formula, space group, functional, calculated band gap with SOC [eV]
Ca₂MgPt₃, R3̄m, r2SCAN meta-GGA, 0.00